First-principles data

## gas-phase reaction of Sb(N(CH3)2)3 with OH to form Sb(CH3NCH2)(N(CH3)2)2 and H2O
ωB97X-D3(BJ) results
C-H distance (reacting bond in the first reactant): 1.11 Å
C-H Mayer bond order (reacting bond in the first reactant): 0.95
Hirshfeld charge on the Sb in the first reactant: 0.45 e
Hirshfeld charge on the C at the reaction site in the first reactant: -0.08 e

## the reactant complex of the gas-phase abstraction SiH(N(CH3)2)3 + Cl → SiH(N(CH2)(CH3))(N(CH3)2)2 + HCl, doublet
ωB97X-D3(BJ) results
C-H distance (bond that the reaction breaks): 1.10 Å
C-H Mayer bond order (bond that the reaction breaks): 0.95
Cl-H distance (bond that the reaction forms): 2.91 Å
Cl-H Mayer bond order (bond that the reaction forms): 0.00

## the transition state of the gas-phase abstraction Ni(Me-amd)2 + H → Ni(CH3NC(CH3)NCH2)(Me-amd) + H2, doublet path; Me-amd: N,N'-dimethylacetamidinate
ωB97X-D3(BJ) results
remark: spin-contaminated
C-H distance (breaking bond): 1.64 Å
C-H Mayer bond order (breaking bond): 0.29
H-H distance (forming bond): 0.94 Å
H-H Mayer bond order (forming bond): 0.53

## gas-phase abstraction Rh(MeCp)(chd) + F → Rh(cyclo[C(CH2)CHCHCHCH])(chd) + HF, chd: 1,3-cyclohexadiene
ωB97X-D3(BJ) results
C-H distance (reacting bond in the first reactant): 1.10 Å
C-H Mayer bond order (reacting bond in the first reactant): 0.96
Hirshfeld charge on the Rh in the first reactant: 0.33 e
Hirshfeld charge on the C at the reaction site in the first reactant: -0.11 e